With DFT-HSE06, we obtain for MgIn2SnAs4 (space group I-42m, No. 121) an a of 6.101 Å, a unit cell dimension c of 12.07 Å, a density of 4.971 g/cm^3, a mean nearest-neighbour (NN) spacing of 2.625 Å, a shortest Sn nearest-neighbour distance of 2.617 Å and a longest Sn–neighbour distance in the first coordination sphere of 2.617 Å.
Calculations on BaZnOSe (space group P63mc, No. 186) (at the lattice parameters of BaZnOS) with DFT-r2SCAN yield a static k value of 10.
With DFT-r2SCAN, we obtain for SnPb3Se3Te (space group R3m, No. 160) (remark: without LO-TO splitting) a highest-frequency Γ mode without LO–TO splitting of 159 cm^-1.
Calculations on ZnCdGe2P3As (space group P1) with DFT-r2SCAN yield a hole effective mass (harmonic mean over directions) of 0.204 m_e.